When gaseous InF3(CO) (name: carbonyltrifluoroindium) is calculated with ωB97X-D3(BJ), the In(center)–F(ligand) distance is 1.934 Å, the In–C separation is 2.509 Å, the bond angle ∠(C–In–F) is 94 deg and the F-In-F bond angle is 119 deg.